Calculated properties

DFT-PBEsol predicts that a (110)-oriented film of Sr₂CaMg₃ intermetallic (~9 Å thick, indexed on the ordered crystal's axes, outermost Ca replaced by Ba) has an average nearest-neighbour interatomic distance of 3.434 angstrom, a thickness between the outermost atoms of 6.509 angstrom and a separation between a replacement atom and the closest atom in the rest of the thin film of 3.542 angstrom.
DFT-HSE06 predicts that Ta₃Pd₂ intermetallic [I4/mmm] has a N(E) within ~0.4 eV of E_F of 0.530 states/eV per atom, an isotropic shear modulus μ (Hill approximation) of 67.98 GPa, a polycrystalline Young's modulus (Hill) of 184.2 GPa, a C11 of 264.5 GPa, a C12 of 223.8 GPa and a C13 of 170.1 GPa.
DFT-r2SCAN predicts that the neutral scandium vacancy (site 5 of 6) in scandium indium aluminum nitride Sc₆InAlN₈ [Cm] (pure-element reservoirs, 32-atom supercell) has a defect formation enthalpy ΔH_f of 10.11 eV.
DFT-r2SCAN predicts that the (11-20) surface of Pb2SnSTe2 [P3m1] (4.4 Å film) has an E_surf of 0.17 J m-2.
DFT-PBEsol predicts that a (100)-oriented surface of TiPdAu₂ intermetallic [Pmmn] (thickness t = 9.4 Å) has an E_surf of 1.51 J m-2.
PBEsol+D3(BJ) predicts that Sn substituting for Cu (site 1 of 2) in Cu3PS4 [Pmn21] (1 in 12) has a theoretical maximum gap around the Fermi energy of 0.735 eV and a theoretical occupied-unoccupied gap of 0.000 eV.
DFT-r2SCAN predicts that arsenic replacing gallium in chalcopyrite GaCuSe₂ (1-in-8 replacement) has a ΔE_sub of 2.52 eV.
rev-vdW-DF2 predicts that tantalum replacing zirconium in zirconium tin selenide ZrSnSe₄ [Pmn2₁] (1-in-4 replacement) (remark: doubtful: it includes the strain energy of another functional's geometry) has a ΔE_sub of 1.28 eV.